Simulation summary

crystal & space group & case & method & remark & result \\
\hline
petedunnite (CaZnSi$_{2}$O$_{6}$) & - & Al incorporated on the Zn sublattice & HSE06 hybrid DFT & - & (+1/−1) thermodynamic transition level above the valence band edge 5.61 eV; (+1/−1) thermodynamic transition level below the conduction band edge 0.56 eV \\
MgBeO2 & Pna21 & Li on Mg's site & r2SCAN with HSE06 band edges & further charges may be stable & PL band width W(300 K) for electron capture by the 0 state 0.86 eV \\
InBr3 & R-3 & S on Br's site & r2SCAN+rVV10 with HSE06 band edges & - & PL band width W(300 K) for electron capture by the 0 state 0.44 eV \\
ZrTaO4 & P21/c & (010) surface, ending in O over O and ZrTa & r2SCAN meta-GGA & - & outward shift δz of outer O atoms with respect to mid-slab -0.01 Å \\
monoclinic HfO$_{2}$ & - & Ti–Ca complex (Ti$_\text{Hf}$–Ca$_\text{Hf}$) & HSE06 hybrid DFT & the host may rearrange around Ca_Hf–Ti_Hf(+2); the host may rearrange around Ca_Hf(0) & binding energy (energy cost of separating the pair) for (Ca$_\text{Hf}$–Ti$_\text{Hf}$)$^{+2}$ formed from Ca$_\text{Hf}^{0}$ + Ti$_\text{Hf}^{+1}$ + h⁺ 0.68 eV \\
gallium oxide (GaO) & P4$_{1}$2$_{1}$2 & Cl incorporated on the O sublattice & r2SCAN with HSE06 band edges & - & PL FWHM (300 K, hole capture, initial charge -1) 0.57 eV \\
WO$_{2}$Br$_{2}$ & Cc & - & HSE06 hybrid DFT & - & computed monolayer bandgap E$_{g}$ 2.03 eV \\
Cu2MgSnTe4 & I-42m & Ni on Sn's site & DD-RSH-CAM & - & (−1/−2) thermodynamic transition level above the valence band edge 0.54 eV; (−1/−2) thermodynamic transition level below the conduction band edge 0.63 eV \\
chalcopyrite MgSiAs$_{2}$ & - & O incorporated on the As sublattice & r2SCAN with HSE06 band edges & - & (+1/0) thermodynamic transition level above the valence band edge 0.38 eV; (+1/0) thermodynamic transition level below the conduction band edge 1.43 eV; (0/−1) thermodynamic transition level above the valence band edge 1.08 eV; (0/−1) thermodynamic transition level below the conduction band edge 0.72 eV \\
α-quartz SiO$_{2}$ & P3$_{2}$21 & N–Mg complex (N$_\text{O}$–Mg$_\text{Si}$) & HSE06 hybrid DFT & Mg_Si–N_O(-3) may not be converged; Mg_Si–N_O can rearrange into a lower defect; shallow levels aren't counted & min. stable charge state -3 e \\
(112)-oriented BaMnAsF surface & P4/nmm & outermost layer BaAs, subsurface Mn$_{2}$F$_{2}$, from the bulk band edges & r2SCAN meta-GGA & - & electron affinity (EA) 2.27 eV \\
strontium europium rhodium oxide (Sr$_{3}$EuRhO$_{6}$) & R$\bar{3}$c & (10$\bar{1}$1) surface, outermost layer O, subsurface SrEu, from the bulk band edges & r2SCAN meta-GGA & - & E$_{vac}$ − E$_{VBM}$ 2.67 eV \\
Ba$_{4}$B$_{2}$ON$_{4}$ & Cmce & missing O atom, in the growth that favours it most & r2SCAN with HSE06 band edges & further charges may be stable & defect formation energy with E$_{F}$ halfway between the VBM and CBM -0.28 eV \\
Cd4SeS3 & R3m & Cd vacancy, site 3a at 0 0 0, in the growth that favours it most & r2SCAN+rVV10 with HSE06 band edges & further charges may be stable & charge-state +2 formation energy (E$_{F}$ at the VB maximum) 1.61 eV; charge-state 0 formation energy (E$_{F}$ at the VB maximum) 2.10 eV; charge-state -1 formation energy (E$_{F}$ at the VB maximum) 2.30 eV; charge-state -2 formation energy (E$_{F}$ at the VB maximum) 3.52 eV \\
Cu$_{2}$CdSnTeS$_{3}$ & I$\bar{4}$2m & chemically disordered alloy & r2SCAN+rVV10 & - & enthalpy of formation -0.43 eV/atom \\
Bi$_{6}$ZnO$_{7}$(PO$_{4}$)$_{2}$ & C2 & Bi-on-Zn antisite & HSE06 hybrid DFT & - & (+3/+1) thermodynamic transition level above the valence band edge 0.98 eV; (+3/+1) thermodynamic transition level below the conduction band edge 3.08 eV \\
rubidium gadolinium selenide (RbGdSe$_{2}$) & R$\bar{3}$m & (10$\bar{1}$1) surface, outermost layer half a layer of Rb, subsurface Se, from the bulk band edges & r2SCAN+rVV10 & - & electron affinity (EA) 2.17 eV \\
lanthanum niobium oxide (La$_{3}$NbO$_{7}$) & C222$_{1}$ & (011) surface, outermost layer O, subsurface O and O & r2SCAN meta-GGA & - & outward shift δz of outer O atoms with respect to mid-slab -0.11 Å \\
CsBF$_{4}$ & Pnma & missing F atom, site 4c at 0.4 0.25 0.84, in the growth that favours it most & r2SCAN with HSE06 band edges & - & defect formation energy with E$_{F}$ halfway between the VBM and CBM 0.04 eV \\
Ba2PdO3 & Immm & O vacancy, site 2d at 0.5 0 0.5, in the growth that favours it most & r2SCAN with HSE06 band edges & further charges may be stable; The perfect crystal gains by a distortion that a defect or a carrier set off in another calculation, so it is probably unstable at 0 K, and these numbers are for the undistorted form & defect formation energy with E$_{F}$ halfway between the VBM and CBM 0.69 eV \\
strontium gold silicide (Sr$_{2}$Au$_{3}$Si) & Pmm2 & - & r2SCAN meta-GGA & - & enthalpy of formation -0.73 eV/atom \\
Ag$_{2}$Zr(SeO$_{3}$)$_{2}$F$_{2}$ & Cmce & Al incorporated on the Zr sublattice & HSE06 hybrid DFT & further charges may be stable & (0/−1) thermodynamic transition level above the valence band edge 0.65 eV; (0/−1) thermodynamic transition level below the conduction band edge 3.10 eV \\
monoclinic ZrO$_{2}$ & - & Ta–Ge complex (Ta$_\text{Zr}$–Ge$_\text{Zr}$) & HSE06 hybrid DFT & some electrons of Ge_Zr–Ta_Zr(-2) may be the host's own & net spin magnetic moment m$_{s}$ at defect charge -2 1 μ_B \\
PdSO4 & C2/c & Pd vacancy, in the growth that favours it most & r2SCAN with HSE06 band edges & further charges may be stable & charge-state -1 formation energy (E$_{F}$ at the VB maximum) 2.92 eV; charge-state -2 formation energy (E$_{F}$ at the VB maximum) 5.06 eV \\